Simulation summary

Compound	Space group	Theory	Computed direct band gap [eV]	Bandgap calculated with spin–orbit coupling (SOC) [eV]	Computed lowest direct bandgap including spin-orbit interaction [eV]
Tl2TiI2Br4	I4/mmm	DFT-HSE06	2.09	1.87	2.06